| compound | space group | system | theory | remark | result |
|---|---|---|---|---|---|
| Cu3Ag | I4/mmm | on the lattice of Cu3In | DFT-r2SCAN | - | average DOS within approximately ±0.2 eV of the Fermi level 0.292 states/eV per atom; average vF 11.32 10⁵ m/s; polarization-averaged intraband plasma energy 8.831 eV; ωp (basal plane) 8.806 eV; free-carrier plasma energy in the c direction 8.882 eV; direction-averaged ρλ 7.504 10⁻¹⁶ Ω m² |
| MgZnTe₂ | P4̄m2 | -1.2% uniaxial deformation along [001] | DFT-HSE06 | - | computed direct gap Eg,dir 2.469 eV |
| Mg4LaAg | P4/mmm | - | DFT-r2SCAN | without LO-TO splitting | ω_max(Γ) 250 cm⁻¹ |
| Co₅Pd | P3̄m1 | - | DFT-r2SCAN | - | average DOS within approximately ±0.2 eV of the Fermi level 0.764 states/eV per atom; spin polarization near EF -63.64 %; largest local magnetic moment (spin contribution) 2.013 μ_B |
| Cd₂Hg₂SSe₃ | P3m1 | - | PET-OMAD-S (machine-learned potential) | - | bulk modulus B0 52 GPa |
| Sb₂Te₂Se | P2₁/m | - | DFT-r2SCAN | - | heat of formation -0.11 eV per atom |
| Ga₃AlP₂N₂ | Amm2 | - | PET-OMat-S (machine-learned potential) | without LO-TO splitting | ω_max(Γ) 531 cm⁻¹ |
| wolframite InTaO₄ | P2/c | (001)-plane biaxial strain: +1%, cell clamped out of plane | DFT-PBEsol | - | computed VBM–CBM gap 3.53 eV |
| MgZn₂Se₃ | P3m1 | - | DFT-PBEsol | - | volume 23.6 A^3/atom |
| MgCd₅S₄Te₂ | P1 | - | DFT-PBEsol | doubtful | average high-frequency dielectric constant 6.850; isotropically averaged refractive index n(λ → ∞) 2.617 |
| Cu₂ZnCdV₂O₈ | C2/m | (001)-plane biaxial strain: +4.5%, cell clamped out of plane | DFT-PBEsol | doubtful: two programs disagree under PBEsol | ⟨σ∥⟩ (tension positive) 8.353 GPa |
| MgHg₂ZnSe₄ | P4̄2m | - | DFT (LDA) | doubtful: it includes the strain energy of another functional's geometry | heat of formation -0.56 eV per atom |
| In4PAsSb2 | Pmm2 | +1% biaxial strain in the (001) plane | DFT-r2SCAN | - | volume 31.2 A^3/atom |
| Fe₅S₄ | I4/m | - | SOGGA | - | volume 11.9 A^3/atom |
| WIr₂Ga | P4/mmm | in the TaIr₂Ga lattice | DFT-r2SCAN | - | average DOS within approximately ±0.2 eV of the Fermi level 0.270 states/eV per atom; average vF 7.618 10⁵ m/s; polarization-averaged intraband plasma energy 5.628 eV; ωp (basal plane) 5.593 eV; free-carrier plasma energy in the c direction 5.697 eV; direction-averaged ρλ 13.96 10⁻¹⁶ Ω m² |
| RuAsTe | P2₁/c | applied [100]–[010] shear of +1.8% | MACE-MPA-0 (machine-learned potential) | - | energy relative to the unstrained structure 2.203 meV/atom; tangential stress 1.927 GPa |